Computed values

r²SCAN with semicore states run on amorphous InGaZnO₄ generated with a cooling rate of 270 K/ps, O atom (bonded to 3 In and 1 Ga at 1.92 to 2.39 Å), pristine structure from quench run 1 (remark: such values missed their lab check; a learned potential made the glass) finished: ¹⁷O QCC (C_Q) = 1.86 MHz